Calculated properties

Within DFT (LDA), NbRh₃(311) [Pm-3m] (4.6 Å film) is found to have a D(E) averaged from about 0.2 eV below to about 0.2 eV above E_F of 1.164 states/eV per atom.